Task: estimate the r2SCAN result for CdZn2S3 in I-4m2 (+1.5% biaxial strain in the (001) plane).
Answer: lattice constant a 3.960 Å, lattice constant c 16.52 Å, density 4.350 g/cm³, mean distance to the nearest neighbour 2.384 Å, shortest distance from Zn to its first shell of neighbours 2.354 Å and longest distance from Zn to its first shell of neighbours 2.359 Å

Task: estimate the r2SCAN result for Li3VSe4 in P-43m.
Answer: lattice constant a 6.152 Å, density 2.765 g/cm³ and mean distance to the nearest neighbour 2.387 Å

Q: What does HSE06 give for BaCa2Br6 in P-31m?
A: The lattice constant a is 7.473 Å, the lattice constant c is 6.970 Å, the density is 3.433 g/cm³, the mean distance to the nearest neighbour is 2.944 Å, the shortest distance from Br to its first shell of neighbours is 2.905 Å and the longest distance from Br to its first shell of neighbours is 3.253 Å.

Task: estimate the r2SCAN result for WGe2 in I4/mmm.
Answer: lattice constant a 3.323 Å, lattice constant c 8.181 Å, density 12.10 g/cm³, mean distance to the nearest neighbour 2.670 Å, shortest distance from Ge to its first shell of neighbours 2.656 Å and longest distance from Ge to its first shell of neighbours 2.762 Å
In experiments on it, a = 3.32, c = 8.192 Å (MoSi2 type, Ge-rich limit of homogeneity range, quenched from 77 kbar synthesis, X-ray powder diffraction) and the density is 12.1 g/cm³ (MoSi2 type, X-ray density, Ge-rich limit of homogeneity range, X-ray powder diffraction).